Computed values

white tin (Sn) (+2.4% equibiaxial strain in (100)) was studied in r²SCAN, where its unit-cell parameter c equals 3.272 Å, its ρ equals 7.037 g/cm3, its avg. NN distance rNN equals 3.051 Å, its shortest Sn–X distance (X in the first shell) equals 3.051 Å, its longest Sn bond length in the first coordination shell equals 3.272 Å and its strain perpendicular to the (100) plane equals -3.086 %. Experiment gives unstrained Sn (β (white, body-centred tetragonal), I41/amd) a density of 7.29 g/cm³. Experiment gives unstrained Sn (β-Sn, I41/amd) a = 5.83, c = 3.182 Å (polycrystal, matrix phase in melt-spun Sn-3.5Ag alloy, X-ray diffraction).